At the r2SCAN ΔSCF on r2SCAN+rVV10 geometries level, an N atom (in C12H34HfN4; bonded to H, 2 C and Hf; donating an H bond to O; N-C 1.48 to 1.49 Å, N-Hf 2.41 Å) of reacted Hf(NEtMe)4 (turned into C12H34HfN4 (with H2 from the slab, on O)) on α-cristobalite SiO2(101) with 4.9 Q³ silanols/nm² (coverage 0.61 per nm²) (remark: its lab check passed, but had no case like this; other products may be lower) shows a core-level N 1s binding energy (from the vacuum level of the adsorbate-free surface, calibrated to one measured line) of 405.72 eV.
At the r2SCAN ΔSCF on r2SCAN+rVV10 geometries level, a surface N atom (bonded to 2 Si, and to In of the adsorbate; 0.3 Å below the adsorbate-free surface's top heavy atom; one of 3 alike) beside reacted InMe3 (split into In (on N) and 3 × CH3 (on Si)) on bare (0001) β-Si3N4 (coverage 0.67 per nm²) (remark: its lab check passed, but had no case like this; the surface is metastable, as it has a lower form; other products may be lower) shows a core-level N 1s binding energy (from the vacuum level of the adsorbate-free surface, calibrated to one measured line) of 402.18 eV, a core-level N 1s binding-energy shift (relative to the substrate's own line) of -0.45 eV, an initial-state part of the N 1s shift (relative to the substrate's own line) of -0.10 eV and a final-state (screening) part of the N 1s shift (relative to the substrate's own line) of -0.35 eV.
According to HSE06 ΔSCF on r2SCAN+rVV10 geometries, an N atom (bonded to H, N and C; donating an H bond to O) of intact adsorbed benzotriazole on hydroxylated (-111) face of monoclinic-phase HfO2 bearing 2.3 terminal and 2.3 bridging OH groups per square nanometer (coverage 0.76 per nm²) (remark: its lab check passed, but had no case like this) has a core-level N 1s binding energy (from the vacuum level of the adsorbate-free surface, calibrated to one measured line) of 405.94 eV.
According to PBEsol ΔSCF on r2SCAN+rVV10 geometries, an N atom (in H4HfN2; bonded to 2 H and Hf; accepting an H bond from N; one of 2 alike) of the adsorbed product of the step N-H* + N-Hf(NH2)3* → (N)2Hf(NH2)2* + NH3 (earlier: HfCl4 binds at N-H and loses Cl as HCl, then NH3 replaces the grafted group's Cl with NH2, releasing HCl (three times)) on AlN(10-10) with one NH2 adsorbed at each top-layer Al site and one H at each top-layer N site (coverage 1.08 per nm²) (remark: its lab check passed, but had no case like this; the product may have lower forms) has a core-level N 1s binding energy (from the vacuum level of the adsorbate-free surface, calibrated to one measured line) of 402.22 eV and a core-level N 1s binding-energy shift (relative to the substrate's own line) of 1.27 eV.
According to PBEsol ΔSCF on r2SCAN+rVV10 geometries, an N atom (bonded to 2 C and Zr) of intact adsorbed Zr(NMe2)4 on bare (110)-oriented molybdenum surface (coverage 0.89 per nm²) (remark: its lab check passed, but had no case like this; the hole is probably overscreened in this small cell; a charge-transfer final state, so the main line may lie higher) has a core-level N 1s binding energy (from the Fermi level, calibrated to one measured line) of 398.33 eV.